Computed values

We ran HSE06 on Mg5MnS6 (C2/m) and found that its a is 6.368 angstrom, its length of lattice vector b is 11.03 angstrom and its lattice parameter c is 6.367 angstrom.
When InGa3S4 (Cm) is calculated with r2SCAN+D3(BJ), the average distance between Ga and its 4 nearest neighbours is 2.383 angstrom and the average distance between In and its 4 nearest neighbours is 2.513 angstrom.
When the (101) facet of InBi (indium monobismuthide) (P4/nmm) (10.4 Å thin film) is calculated with vdW-DF3-opt1 (remark: doubtful), the density of states within about 0.2 eV of the Fermi energy is 0.245 states/eV per atom.
When the (010) IrCo5 surface (Cm) (7.6 Å thin film) is calculated with GGA-PBEsol, the net magnetization is 1.55 μB/atom.
We ran HSE06 on the (010) surface of Pb4SnS5 (C2/m) (4.1 Å film) and found that its CBM depth below vacuum is 2.90 eV.
When neutral Vac_Ga in Pb3Ga3Ge2SbO14 (P321) (46-atom simulation cell) is calculated with HSE06, the calculated largest gap near EF is 2.077 eV, the calculated ε(lowest unoccupied) − ε(highest occupied) is 1.092 eV, the cell spin magnetic moment is 1 μB and the largest atomic spin magnetic moment is 0.233 μB.
We ran optB88-vdW on the (11-20) Ga3AlN4 surface (R3m) (4.7 Å thin film) and found that its E_vac − E_VBM is 5.54 eV.
When the (010) surface of Sc3Rh (Pnma) (8.4 Å film) is calculated with HSE12s, the density of states within about 0.2 eV of the Fermi energy is 1.056 states/eV per atom.
We ran GGA-PBEsol on TiRh2Ge (I4/mmm) and found that its bulk elastic modulus is 227 GPa.
We ran v2-sregTM on Hf3TiSe5Te3 (P3m1) and found that its density of states within about 0.4 eV of the Fermi energy is 0.283 states/eV per atom.
We ran r2SCAN+D3(BJ)-ATM on Bi3InSe6 (Cmc21) and found that its cell volume per atom is 28.6 Å3/atom.
When In_Al in Ba2ZnAl (R3m) (1 in every 7 substituted) is calculated with r2SCAN+D3(BJ)-ATM, the density of states within about 0.4 eV of the Fermi energy is 0.972 states/eV per atom.
We ran GGA-PBEsol on neutral Al_Co (site 3 of 3) in Co6AlGe (P4/mmm) (supercell size: 32 atoms, reference: pure elements) and found that its defect formation enthalpy ΔHf is 0.41 eV.
When Sb substituting for Se (next to 1 Mo and 2 Ti) in TiMo3Se3Te5 (P1) (1 in 6) is calculated with HSE06, the density of states within about 0.4 eV of the Fermi energy is 0.297 states/eV per atom.
We ran MS-PBEl on the (101) surface of LaAuO (P4/nmm) (10.6 Å film) and found that its CBM depth below vacuum is 3.17 eV.
When a free-standing 2D crystal of InSbSTe2 (Pm) (N = 2 layers) is calculated with r2SCAN+D3(BJ), the calculated E_gap is 0.16 eV.